{"compound": "Ba₂Ti₂Co₂As₄O", "space_group": "I4/mmm", "system": "+2.4% biaxial strain in the (001) plane", "method": "PBE", "V/N [Å^3/atom]": 20.5}
{"compound": "sodium silver phosphide NaAg₄P₂", "space_group": "R-3m", "method": "SevenNet-0 (machine-learned potential)", "VRH shear modulus G [GPa]": 11.15, "isotropic Young's modulus in the Voigt–Reuss–Hill (VRH) scheme [GPa]": 31.20, "C11 [GPa]": 95.98, "C12 [GPa]": 80.82, "C13 [GPa]": 33.40, "C33 [GPa]": 46.05}
{"compound": "NaPdPSe4", "space_group": "I4/mcm", "method": "PBE0@PBE", "calculated lowest direct bandgap [eV]": 2.787}
{"compound": "brownmillerite Sr₂In₂O₅", "space_group": "Ima2", "method": "optB88-vdW", "conduction-band effective mass [m0]": 0.30}
{"compound": "intermetallic CsGa₇", "space_group": "R-3m", "system": "+2% uniaxial strain along [0001], other dimensions held", "method": "r2SCAN", "nearest-neighbor distance averaged over all atoms [angstrom]": 2.744, "min. Cs–1NN distance [angstrom]": 3.845, "longest center-to-vertex distance in the Cs coordination polyhedron [angstrom]": 4.387}
{"compound": "Ta3WC4", "space_group": "R-3m", "system": "at 10 GPa", "method": "PBEsol", "a-axis lattice constant [angstrom]": 3.096, "cell parameter along the c axis [angstrom]": 30.27, "calculated density [g/cc]": 15.36, "nearest-neighbor distance averaged over all atoms [angstrom]": 2.181, "min. C–1NN distance [angstrom]": 2.166, "longest center-to-vertex distance in the C coordination polyhedron [angstrom]": 2.199}
{"compound": "pyrochlore ytterbium titanate", "system": "+3% biaxial strain in the (001) plane", "method": "PBEsol", "lowest optical phonon frequency at Γ (imaginary shown as negative) [cm⁻¹]": -97.61, "average high-frequency dielectric constant": 6.073, "mean long-wavelength refractive index": 2.464, "refractive index difference ne − no": -0.038}
{"compound": "yttrium scandium nitride YScN₂", "space_group": "P4/mmm", "system": "-3% uniaxial strain along [100]", "method": "PBE", "lowest optical phonon frequency at Γ (imaginary shown as negative) [cm⁻¹]": -189.2}
{"compound": "Cu2FCl", "space_group": "P4/mmm", "method": "PBEsol", "calculated density [g/cc]": 5.659, "nearest-neighbor distance averaged over all atoms [angstrom]": 2.229, "a-axis lattice constant [angstrom]": 3.457, "cell parameter along the c axis [angstrom]": 4.459, "⟨dNN⟩ (Cu site, 6-fold coordination) [angstrom]": 2.373}
{"compound": "TaNbN2", "space_group": "P-6m2", "method": "PBEsol", "incompressibility [GPa]": 348}
{"compound": "Ca2CdSnCl8", "space_group": "P4mm", "method": "PBE+D3(BJ)", "calculated density [g/cc]": 3.023, "nearest-neighbor distance averaged over all atoms [angstrom]": 2.700, "a-axis lattice constant [angstrom]": 4.969, "cell parameter along the c axis [angstrom]": 13.24, "average Cl-site bond length (first coordination sphere) [angstrom]": 3.069}
{"compound": "Ti₂P₂As₃I₃", "space_group": "Cm", "method": "LDA", "calculated band gap [eV]": 0.00}